Computed values

1. Si(100)-(2×1), with one Cl on each dimer atom, etch step (*Ge)2SiCl2 + Cl2(g) → (*Ge)SiCl3 + *GeCl (Cl2 breaking the Si-Ge back bond; once the site has reacted with 1 Cl2; Ge in place of two of the site's Si neighbours), 1.18 nm² cell: ωB97M-V//r2SCAN+rVV10 (remark: r2SCAN+rVV10 missed its lab check on barriers; a lower path may exist; includes the strain of a crowded layer) E(TS) − E(adsorbed state) 0.61 eV, transition-state energy relative to the separated reactants 0.42 eV, reverse reaction barrier 3.07 eV, overall energy barrier (largest energy rise from any state to any later state) 0.61 eV
2. hydrogenated a-SiCN containing 39 atom % H (Si36N22C28H54 supercell), reaction Si-C + NH3 → Si-NH2 + H-C of one molecule with one Si-C bond, for the bond with the lowest-lying transition state identified: r2SCAN+rVV10 (remark: barely checked against measurements; the glass is a bond-switching model; probably about 0.2 eV too low, to judge by coupled cluster on molecules) activation energy Ea from the lowest-energy pre-reaction state at the bond 0.88 eV
3. β-Si3N4 (0001) surface with NH2 and NH densities of 6.0 and 6.0 nm⁻², respectively, reaction N-H* + N-SiH2(NHtBu)* → (N)2SiH2* + tBuNH2 (later ligand exchange; following N-H* + SiH2(NHtBu)2 → N-SiH2(NHtBu)* + tBuNH2; the grafted Si is bonded to one NH of the surface), A = 1.50 nm² per surface cell: rev-vdW-DF2//r2SCAN+rVV10 (remark: r2SCAN+rVV10 missed its lab check on barriers) forward reaction barrier, Ea,fwd 1.99 eV, ΔE‡_rev (adsorbed products) 1.63 eV
4. α-cristobalite SiO2(101) slab with a surface concentration of 4.9 F atoms per nm², etch step (*O)SiF3 + H(g) → *O• + SiHF3(g) (H• breaking the last Si-O back bond, from the Si side; once the site has reacted with 2 HF), surface area of 1.63 nm² per cell: HSE06-D3(BJ)//r2SCAN+rVV10 (remark: this method missed its lab check on barriers; semilocal DFT tends to lower or remove radicals' barriers) E(TS) − E(adsorbed state) 2.41 eV, transition-state energy relative to the separated reactants 2.40 eV, barrier for the reverse step, starting from the adsorbed products 0.70 eV, overall barrier including desorption (largest rise from any state to a later one) 2.41 eV
5. bare TiN(100), reaction [C5H4N]* + MoCl5 → Cl* + [C5H4N]MoCl4* at a full inhibitor layer of pyridine (bound by pyridine → C5H4N* + ½ H2; 4.5 per nm²), 1.78 nm² cell: optB88-vdW//r2SCAN+rVV10 (remark: not checked against measurements; a structure isn't fully relaxed; from a constrained structure, not a true saddle; its electronic state is in doubt; the adsorbed precursor is ionized, so this holds only at about one per cell) surface reaction barrier starting from the adsorbed state 3.89 eV
6. Si(001)-(2×1):H surface with SB steps of the nonrebonded type, bare only at the reaction site, reaction Br* + H* → HBr(g) (recombinative desorption) at two neighbouring atoms of a step's edge (Ge-Br and Ge-H), A = 4.73 nm² per surface cell: HSE06-D3(BJ)//r2SCAN+rVV10 (remark: r2SCAN+rVV10 missed its lab check on barriers; a spin crossing wasn't calculated; a state with two lone dangling bonds may have a lower, spin-polarized form; the saddle may be that of another motion) forward reaction barrier, Ea,fwd 2.44 eV, ΔE‡_rev (adsorbed products) 0.03 eV
7. amorphous Al2O3 with 7.2 OH/nm², reaction OH* + iPrOH → OiPr* + H2O (iPrOH = isopropanol), A = 1.11 nm² per cell: rev-vdW-DF2//r2SCAN+rVV10 (remark: r2SCAN+rVV10 missed its lab check on barriers; one patch of a glass that a learned potential made; the slab has a lower form) surface reaction barrier starting from the adsorbed state 0.97 eV, transition-state energy relative to the separated reactants -0.14 eV
8. bare Ru(0001), reaction Hf(OiPr)4 → C12H27HfO4* + H* (by C-H scission; Hf(OiPr)4 = tetraisopropoxohafnium), 1.57 nm² cell: rev-vdW-DF2//r2SCAN+rVV10 (remark: r2SCAN+rVV10 missed its lab check on barriers) surface reaction barrier starting from the adsorbed state 0.66 eV, transition-state energy relative to the separated reactants -2.05 eV
9. amorphous HfO2 with 6.7 OH/nm², reaction O-H* + Ru(tmm)(CO)3 → O-Ru(CO)3(tmm·H)* (Ru(tmm)(CO)3 = tricarbonyl(trimethylenemethane)ruthenium), A = 1.19 nm² per cell: ωB97M-V//r2SCAN+rVV10 (remark: r2SCAN+rVV10 missed its lab check on barriers; one patch of a glass that a learned potential made) surface reaction barrier starting from the adsorbed state 1.49 eV, transition-state energy relative to the separated reactants 0.55 eV
10. bare Pt(111), reaction SiMe2(NMe2)2 → C6H17N2Si* + H* (by C-H scission; SiMe2(NMe2)2 = bis(dimethylamino)dimethylsilane), 1.07 nm² cell: r2SCAN+rVV10 (remark: this method missed its lab check on barriers; its electronic state is in doubt) surface reaction barrier starting from the adsorbed state 0.60 eV, transition-state energy relative to the separated reactants -1.48 eV
11. otherwise H-covered 4H-SiC(11-20), reaction NH3(g) → NH2* + H* (dissociative adsorption; NH2 goes to the Si atom and H to the C atom) at two bonded surface atoms (bare Si and bare C), A = 1.07 nm² per surface cell: RPBE//r2SCAN+rVV10 (remark: r2SCAN+rVV10 missed its lab check on barriers) barrier height referenced to the adsorbed state 0.48 eV, transition-state energy relative to the separated reactants -0.33 eV, Ea,rev 2.32 eV
12. clean Si(001)-2×1, strained by +1.5% in its plane, reaction As (adatom) + Si (top layer) → As (top layer) + Si (adatom) (an adatom's exchange into the top layer), 2.44 nm² cell: HSE06-D3(BJ)//r2SCAN+rVV10 (remark: not checked against measurements; a bare dimer is flat rather than buckled in some state; a structure isn't fully relaxed; on this stretched face a flat dimer may be lower; the path was followed in a higher electronic state) forward reaction barrier, Ea,fwd 1.17 eV, barrier for the back reaction out of an intermediate 1.45 eV
13. NH2/OH/NH-terminated a-Si2N2O (1.7, 3.4 and 3.4 groups/nm², respectively), etch step (*NH)(*O)SiF2 + HF(g) + H2O(g) → (*O)SiF3···*NH2 + H2O(g) (HF adding across the Si-N back bond, with H2O as the proton's relay; once the site has reacted with 1 HF), reaction at the Si initially bound to F, F, O and N at 1.58, 1.60, 1.62 and 1.68 Å, respectively, 1.18 nm² slab cell: rev-vdW-DF2//r2SCAN+rVV10 (remark: r2SCAN+rVV10 missed its lab check on barriers; a lower path may exist; its edge-sharing tetrahedra may be unusually reactive; one patch of a glass that a learned potential made; one site of one small amorphous model; the surface is metastable, as it has a lower form) E_act (adsorbed reactants → TS) 1.26 eV, transition-state energy relative to the separated reactants 0.03 eV
14. InP(100)-(2×2), ending in P dimers with one H each, etch step *PH + HI(g) → I (on 1 P) + *PH-H (HI splitting its H-I bond), surface area of 1.39 nm² per cell: RPBE//r2SCAN+rVV10 (remark: not checked against measurements; a lower path may exist) E(TS) − E(adsorbed state) 0.79 eV, transition-state energy relative to the separated reactants 0.77 eV, reverse reaction barrier 0.06 eV
15. clean 2×2-reconstructed AlN(0001) with aluminum adatoms, reaction H2(g) → H* + H* (dissociative adsorption; H goes to the Al rest atom and H to the Al adatom) at an adatom and the nearest rest atom (bare Al and bare Al), in-plane supercell area of 1.00 nm²: HSE06-D3(BJ)//r2SCAN+rVV10 (remark: r2SCAN+rVV10 missed its lab check on barriers) E_act (adsorbed reactants → TS) 0.13 eV, transition-state energy relative to the separated reactants -0.25 eV, Ea,rev 1.32 eV
16. Al(111) with 0.9 Br/nm² on the terrace, etch step *Al + *Br → AlBr(g) (the Al is an adatom, and takes Br from the terrace), surface area of 1.10 nm² per cell: r2SCAN+rVV10 (remark: not checked against measurements; the saddle may be that of another motion) transition-state energy relative to the initial state of the path 0.01 eV, barrier for the reverse step, starting from the adsorbed products 0.20 eV, overall barrier including desorption (largest rise from any state to a later one) 1.45 eV